Calculated properties

compound & symmetry & case & theory & lattice parameter a [Å] & b [Å] & c-axis lattice parameter [Å] & D_calc [g/cm^3] & average nearest-neighbour interatomic distance [Å] & minimum first-shell distance around Au [Å] \\
\hline
Nb4Au & Fmmm, #69 & -1.2% uniaxial strain parallel to [001] & r2SCAN & 3.459 & 4.424 & 23.14 & 10.66 & 2.808 & 2.808 \\